Computed values

r²SCAN gives Heusler Fe2MnSi(111) a surface energy of 2.4 J/m².

r2SCAN+rVV10 gives tetragonal Zn2AsI(102) (I-42d) a surface energy of 0.5 J/m².

r²SCAN predicts that beta-iron disilicide(110) (no spin) has a surface energy of 1.9 J/m².

r2SCAN+rVV10 gives chalcopyrite BeSnAs2(116) a surface energy of 1.0 J/m².

r²SCAN predicts that monoclinic Zn2Sn2Sb3N(100) (C2) has a surface energy of 0.4 J/m².

r²SCAN predicts that monoclinic Cr3FeAs4(10-1) (P2/m) has a surface energy of 1.1 J/m².

r2SCAN+rVV10 gives hexagonal Ti5CuBi3(0001) (P63/mcm) a surface energy of 1.4 J/m².

r²SCAN predicts that cubic Ta3Al2C(221) (P4132) has a surface energy of 2.5 J/m².